First-principles data

antifluorite Na2S by GGA-PBE (remark: without LO-TO splitting) -> maximum zone-center phonon frequency (no LO-TO splitting) 199 1/cm